NiCoMnO₅(OH) [Pmn2₁] | r2SCAN meta-GGA | D_calc 5.57 g/cm3 | energy above the lowest-energy combination of other phases 44 meV per atom | atomisation energy per atom 4.53 eV per atom
PrCd₃O₅ [Cmcm] | r2SCAN meta-GGA | D_calc 7.49 g/cm3 | energy above the lowest-energy combination of other phases 110 meV per atom | electronic density of states at the Fermi level N(EF) 0.35 per eV per atom
NbMn₆Al₆Si₈ [I4/mmm] | r2SCAN meta-GGA | D_calc 5.20 g/cm3 | energy above the lowest-energy combination of other phases 52 meV per atom | atomisation energy per atom 4.33 eV per atom | electronic density of states at the Fermi level N(EF) 0.06 per eV per atom
MgSiO₂(CO₃) [P2₁] | r2SCAN+rVV10 | D_calc 2.65 g/cm3 | energy above the lowest-energy combination of other phases 187 meV per atom | atomisation energy per atom 5.94 eV per atom
CuAl₃O₆ [Pc] | r2SCAN meta-GGA | D_calc 4.59 g/cm3 | energy above the lowest-energy combination of other phases 85 meV per atom | atomisation energy per atom 5.72 eV per atom
2H-SnS₂ | r2SCAN+rVV10 | D_calc 4.39 g/cm3 | energy above the lowest-energy combination of other phases -86 meV per atom | atomisation energy per atom 3.73 eV per atom; vs expt.: density 4.46 g/cm³ (berndtite (beta)), cohesive energy 3.49 eV per atom (heats of formation)
SrHoCuFeO5 [P4mm] | r2SCAN+U | D_calc 6.75 g/cm3 | energy above the lowest-energy combination of other phases 7 meV per atom
NaCaNi2N2 [P42/nnm] | r2SCAN meta-GGA | D_calc 4.03 g/cm3 | energy above the lowest-energy combination of other phases 35 meV per atom | atomisation energy per atom 4.09 eV per atom | electronic density of states at the Fermi level N(EF) 0.35 per eV per atom